{"compound": "O at an interstitial site in a-InGaZnO4", "system": "site of a peroxide dumbbell at defect charge 0, one O lying 1.91 Å from Ga and 2.13 Å from In, its partner 2.19 and 2.33 Å from two In atoms", "method": "hybrid DFT (HSE06)", "remark": "a learned potential made the glass; not checked against measurements, and a related check on crystals missed; the RPA puts such levels lower in energy; one site in one model; includes a lasting rearrangement of the glass", "transition level below conduction band (0/-2) [eV]": 1.00}